DFT results

* trigonal PoBiBr in P3m1: optB88-vdW conduction-band effective mass 0.13 m_0
* Cs3NbO4 in Imm2, -1.5% biaxial strain in the (001) plane: HSE06 conduction-band effective mass 0.54 m_0
* monoclinic C18H8Se4 in P21/c, constrained to the C18H8S4 lattice: LDA conduction-band effective mass 2.80 m_0
* orthorhombic In3AlP3As in Amm2: PBEsol conduction-band effective mass 0.07 m_0
* Sr2BiSbO6 in R-3, at 12 GPa: PBEsol (remark: doubtful) conduction-band effective mass 0.81 m_0
* orthorhombic C4H12Si in Pnma: rVV10 conduction-band effective mass 0.58 m_0
* monoclinic H6InGaN2F6 in Cm, +2% equibiaxial strain in (001), other strain components zero: LDA conduction-band effective mass 0.57 m_0
* monoclinic Na2LiBi3ZrS8 in C2/m: PBEsol conduction-band effective mass 0.43 m_0
* pre-perovskite lead titanium oxide in I4/m: PBEsol conduction-band effective mass 1.03 m_0
* trigonal Hf2SnS2Se4 in P3m1, P = 3 GPa: GLLB-SC conduction-band effective mass 0.44 m_0
* monoclinic InTaP2O8 in C2/m: r2SCAN conduction-band effective mass 1.33 m_0
* rhombohedral BaCaBiBr (barium calcium bismuth bromide) in R-3m, uniaxial [1-100] strain of -4.5%, laterally clamped: PBEsol (remark: doubtful) conduction-band effective mass 0.66 m_0